Computed values

compound; symmetry; system; functional; result
cubic Co1 Fe1 Pd2; Fm-3m, cubic; -; PBE; magnetization M 1.40 μB/atom
trigonal Al1 Ga1 N2; P3m1, trigonal; -; PBEsol; me* 0.24 m0
trigonal Hf1 Mo2 Re1 S8; P3m1, trigonal; uniaxial strain ε = -4.5% along [0001]; PBE+D3(BJ); magnetization M 0.03 μB/atom
orthorhombic Ga2 In4 Lu1 Y1; Pmm2, orthorhombic; -; vdW-DF-C09; mean density of states in a window of roughly ±0.2 eV centred on EF 0.395 states/eV per atom
monoclinic Al1 Ga1 In2 N8 Sc4; Cm, monoclinic; uniaxial strain ε = +3% along [010]; LDA; calculated E_gap 0.89 eV
AlBN2; R3m; -1% biaxial strain in the (0001) plane; r²SCAN; mean atomic volume 8.1 Å^3/atom
orthorhombic Co1 Fe2 Ni8 Pt1; Amm2, orthorhombic; uniaxial strain ε = -3.6% along [001]; PBE; magnetization M 1.05 μB/atom
cubic Ge1 Hg2; Fm-3m, cubic; -; r²SCAN; enthalpy of formation 0.27 eV atom⁻¹